First-principles data

1. the gas-phase protolysis MoO2Br2 + HCOOH → MoO2(HCOO)Br + HBr: ωB97M-V//ωB97X-D3(BJ) Eckart tunneling coefficient of the highest-lying transition state at 100 °C 1, Eckart tunneling coefficient of the highest-lying transition state at 200 °C 1, Eckart tunneling coefficient of the highest-lying transition state at 300 °C 1, Eckart tunneling coefficient of the highest-lying transition state at 400 °C 1
2. gas-phase reaction between VOCl₃ and SiH₂ yielding the insertion product VO(SiH₂Cl)Cl₂: ωB97M-V//ωB97X-D3(BJ) Eckart tunneling coefficient of the highest-lying transition state at 100 °C 1, Eckart tunneling coefficient of the highest-lying transition state at 200 °C 1, Eckart tunneling coefficient of the highest-lying transition state at 300 °C 1, Eckart tunneling coefficient of the highest-lying transition state at 400 °C 1